PbMnWO6 [P312, No. 149] / r2SCAN meta-GGA / density 7.467 g/cm³ / mean distance to the nearest neighbour 1.973 Å / lattice constant a 5.103 Å / lattice constant c 5.344 Å / mean distance from the Pb site to its 6 nearest neighbours 2.534 Å
CuPt-ordered In2AsSb / DFT (PBEsol) / density of states within about 0.4 eV of the Fermi level 0.071 states/eV per atom
Pd7Pb [Fm-3m] / DFT-LDA / bulk modulus 201 GPa
LuVPO [Pmma, No. 51] / DFT (PBEsol) / net moment 0.00 μB/atom